| Formula | System | Functional | Remark | Peak cross-section of the O K-edge absorption (1st of 2 peaks) [Mb] | Peak cross-section of the O K-edge absorption (2nd of 2 peaks) [Mb] |
|---|---|---|---|---|---|
| InGaZnO4 (amorphous, quench rate = 270 K/ps) | O atom (of a hydroxyl; neighbours Zn at 2.04 Å (which has 5 O), In at 2.22 Å (6 O); H at 0.972 Å; 0.97 Å from the defect) at interstitial H (charge +1; as a hydroxyl; nearest metals Zn at 2.5 Å, Ga at 2.6 Å, In at 2.6 Å, Zn at 2.9 Å and In at 3.1 Å), 1 eV broadening, energy scale calibrated to ZnO's measured peak | LAK with a full core hole on r2SCAN geometries | not checked against measurements; a learned potential made the glass | 1.47 | 0.89 |